DFT results

At the rev-vdW-DF2 level, the reaction Ru(tmm)(CO)* → Ru(CO)* + tmm* on Al-terminated RuAl(100) (tmm: trimethylenemethane) (remark: this method missed its lab check; DFT didn't follow the whole path; an earlier saddle may be higher) shows a reaction barrier measured from the adsorbed reactant of 0.97 eV.
According to transition-state theory on rev-vdW-DF2//r²SCAN+rVV10, the reaction Ru(chd)(CO)3 → C9H7O3Ru* + H* (by C-H scission; Ru(chd)(CO)3 = tricarbonyl(1,3-cyclohexadiene)ruthenium) at a full inhibitor layer of 3-hexyne (bound by hexyne → C6H9* + ½ H2; 3.2 per nm²) on bare Ru(0001) slab (surface cell area 1.57 nm², p = 10 Pa) (remark: not checked against measurements; an unconfirmed saddle; the inhibitors move aside, over an unknown barrier; with estimated vibrations) has a lg(k/s⁻¹) for the reaction starting from the adsorbed state, 250 °C of -8.5.
According to ωB97X-D3(BJ), the gas-phase addition TS for OsO4 + HCHO → OsO2(HCOO)(OH) (along the singlet reaction coordinate) has an imag. freq. (abs. value) of 1199 1/cm and a net Hirshfeld charge on the first reactant moiety of -0.11 e.
According to r²SCAN ΔSCF, an O atom (neighbours Ga at 1.85 Å (which has 4 O), Zn at 1.88 Å (4 O), Zn at 1.91 Å (4 O)) in amorphous GaZnO_x (Ga/Zn = 1/5) (quenched, defect-free, sample ID 2) (remark: not checked against measurements; a learned potential made the glass) has an O 1s BE shift vs. mean O BE of the defect-free film of -0.05 eV.
At the r²SCAN+rVV10 level, the reaction Cl* + H* → HCl(g) (recombinative desorption) at neighbouring atoms of two dimers in one row (Si-Cl and Si-H) on otherwise H-saturated Si(001)(2×1) (cell cross-section 2.36 nm² parallel to the surface) shows a change in zero-point energy on reaction to the separated products of -0.08 eV.
At the ωB97X-D3(BJ) level, gaseous PHCl (name: chlorohydridophosphorus) shows an E_ZPE of 0.240 eV.
At the r²SCAN with HSE06 band edges + a polaron self-interaction correction level, interstitial Mg in ZrO2 in Pca21 (in the growth that favours it most, with chemical potentials relative to the elements of -0.58 eV for Mg) (remark: a lower state may be missing; not checked against measurements) shows a defect formation energy ΔHD,q (q = +1, EF = EV) of -0.27 eV.
According to DFT (r2SCAN), a Zn atom (bonded to 3 O and 1 H; to 4 O without the defect; 1.76 Å from the defect) at interstitial H (charge -1; as H on metal; nearest metals Zn at 1.7 Å, Zn at 1.8 Å, In at 2.7 Å, Zn at 2.7 Å and Zn at 2.9 Å) in amorphous InZnO_x (In/Zn = 1/3) (remark: not checked against measurements; a learned potential made the glass; usually not the lowest form at this charge; without the cell's charged background, about 0.2 eV higher per unit of positive charge; with the core hole its sign may differ) has a Zn 1s binding energy shift in the initial-state approximation, relative to the Zn mean in the pristine film of 0.70 eV and an initial-state Zn 1s core-level shift (CLS) from the same atom's binding energy in the pristine structure of 0.39 eV.
According to DFT (r2SCAN), a Ga atom (bonded to 4 O; 3.63 Å from the defect) at an O vacancy holding one H (charge -1; as H on metal; the missing O was bonded to 1 In and 2 Ga; nearest metals Ga at 1.6 Å, Ga at 2.2 Å, In at 2.5 Å, Ga at 2.7 Å and Ga at 3.5 Å) in a-In–Ga–Zn–O with cation ratio In:Ga:Zn = 2:3:1 (remark: not checked against measurements; a learned potential made the glass; it may ionize in a larger cell; metals trap two of the electrons, and in HSE06 such forms are almost never as stable as charge +1; without the cell's charged background, about 0.2 eV higher per unit of positive charge; with the core hole its sign may differ) has a Ga 1s binding energy shift in the initial-state approximation, relative to the Ga mean in the pristine film of -0.02 eV and an initial-state Ga 1s core-level shift (CLS) from the same atom's binding energy in the pristine structure of -0.03 eV.
According to RPBE//rev-vdW-DF2, CCHC(CHC)CHC* → CCHCCHC* + CHC* on Ni(111) (remark: not checked against measurements) has a reaction energy E_rxn, non-interacting separate adsorbates of 0.24 eV.
According to DFT (r2SCAN), B on Si's site next to a vacancy of Ge in zinc-blende SiGe in F-43m (an ordered alloy, net spin 1 μB at charge 0 and 0 μB at charge -1) (remark: the same atoms are lower as another defect; the spin is unsure) has an offset ΔQ of the potential energy curve minima for charge states 0 and -1 of 5.21 amu^½ Å and a maximum ionic displacement between the 0 and -1 charge states of 0.53 Å.
According to RPBE//r²SCAN+rVV10, the reaction HfCl4 → HfCl3* + Cl* (dissociative adsorption) on bare InP(110) (1.47 nm² cell) (remark: not checked against measurements) has an adsorption energy before reaction (negative if bound) of -0.06 eV and a reaction energy ΔE, separated reactants → product of 0.30 eV.
According to transition-state theory on rev-vdW-DF2//r²SCAN+rVV10, Mo(CO)6 adsorbed on a full inhibitor layer of hexanethiol (bound by HexSH → C6H13S* + ½ H2; 6.1 per nm²) on bare W(110) slab (surface cell area 1.48 nm², p = 10 Pa) (remark: not checked against measurements; with estimated vibrations) has a log10 of the equilibrium site occupancy (fraction of sites) by the intact molecule at 250 °C, neglecting reactions of -11.5.
At the rev-vdW-DF2 level, a coherent epitaxial Nb layer on the clean WC(0001) surface with W as the outermost substrate layer (remark: the same calculation in r2SCAN+rVV10 missed its lab check on wetting; the program warned about an electronic state) shows an adsorption energy per atom of the first monolayer, free-atom reference (positive = exothermic) of 7.41 eV.
At the transition-state theory on optB88-vdW//r²SCAN+rVV10 level, acetic acid adsorbed on β-Si3N4(0001) with 6.0 OH and 6.0 NH per nm² (1.50 nm² cell, gas at 10 Pa) (remark: not checked against measurements; the slab has a lower form) shows a log10 of the equilibrium site occupancy (fraction of sites) by the intact molecule at 250 °C, neglecting reactions of -5.2.
At the CCSD(T)//ωB97X-D3(BJ) level, dissociative ionization of gas-phase GeBrI2 by electron impact to give GeI2⁺ + Br + 2e⁻ (remark: not checked against measurements) shows a thermochemical onset at 0 K of 10.53 eV.
At the HSE06 on r²SCAN geometries level, an O atom (bonded to 2 Ga and 1 Zn; 2.88 Å from the defect) at interstitial H (charge -1; as H on metal; nearest metals In at 2.1 Å, In at 2.1 Å, Zn at 2.7 Å, Ga at 2.7 Å and In at 2.7 Å) in amorphous form of InGaZnO4 (remark: such values missed their lab check; a learned potential made the glass; usually not the lowest form at this charge) shows a nuclear quadrupole coupling constant C_Q of ¹⁷O of 3.90 MHz.
At the r²SCAN ΔSCF on HSE06 geometries level, an O atom (bonded to 3 Hf at 2.00 to 2.20 Å; 3.5 Å from the defect's centre; 4.3 Å into the amorphous HfO2 from the interface) at interstitial H (charge -1; 3.0 Å into the amorphous HfO2 from the interface) in a stack of a-HfO2 on a-SiO2 (remark: atoms' shifts narrowly missed their lab check; one small model of the interface) shows an O 1s chemical shift from the average binding energy in the bulk-like region of the amorphous HfO2 in the absence of the defect of -0.61 eV.
According to r²SCAN+rVV10, the band of the antisymmetric Si-O stretch of O bonded to two Si (one mode per cell) at the reacting site after the step O-SiH2I* + H2O → O-SiH2(OH)* + HI (earlier: SiH2I2 binds at O-H and loses I as HI) on (101) surface of α-cristobalite SiO2 with 4.9 Q³ silanols/nm² (cell covering 1.6 square nanometres) (remark: such values missed their lab check in r2SCAN+rVV10; the product may have lower forms) has a harmonic frequency of 1184 1/cm and a harmonic wavenumber with deuterium substituted for hydrogen of 1179 1/cm.
According to r²SCAN+rVV10, Hf0.5Zr0.5O2:Ba (Pca2₁, 3.12% cation-site substitution, 1.56% of O sites vacant for charge balance) (unstressed, disorder represented by a single Zr16Hf15BaO63 quasirandom cell) has a volume per cation of 33.83 Å^3 and an average anion off-centring along the polar direction, relative to the fluorite sites of 0.288 Å.
At the RPBE//PBE0-D3(BJ) level, the gas-phase reaction Sc(Me-amd)Cp2 → Sc(CH3)Cp2 + CH3NCNCH3 (Me-amd: N,N'-dimethylacetamidinate) (remark: the same calculation in ωB97M-V missed its lab check on main-group barriers; a bond opens before this saddle, over an unknown barrier) shows an enthalpy of activation at 298 K for a single step of 214.8 kJ mol⁻¹.
According to DFT (r2SCAN), a substitutional chlorine impurity (Cl_O) in amorphous In-Ga-Zn-O of composition In:Ga:Zn = 1:3:6 (charge +1, as a chloride ion, with Cl bonded to Zn at 2.35 Å, Zn at 2.55 Å, Ga at 2.63 Å, In at 2.78 Å) (remark: a learned potential made the glass) has an ω_max of the defect (harmonic, host fixed) of 246 1/cm and a q_Bader of that Cl of -0.67 e.
At the scalar-relativistic Hartree-Fock level, the isolated neutral He–Ge diatomic system (pair energy minus the sum of the isolated-atom energies, lowest state found) (remark: not checked against measurements) shows an interaction energy at a separation of 1.3 Å of 3.705 eV, an interaction energy at a separation of 1.4 Å of 2.562 eV, an interaction energy at a separation of 1.5 Å of 1.813 eV, an interaction energy at a separation of 1.6 Å of 1.306 eV, an interaction energy at a separation of 1.8 Å of 0.699 eV and an interaction energy at a separation of 2 Å of 0.377 eV.
At the r²SCAN + one-dimensional multiphonon theory with HSE06 coupling level, Pt on Hf's site in HfZrO4 in Pc (net spin 1 μB at charge -5 and 0 μB at charge -6) (remark: it has rearranged away from the named sites; one charge is never the lowest (negative U); an unsure charge correction; the repulsion is overstated; such values missed their lab check badly, and real capture can be far faster) shows an electron capture cross-section σn at 300 K via direct multiphonon emission, defect charge q = -5 before capture of 1.3e-22 cm².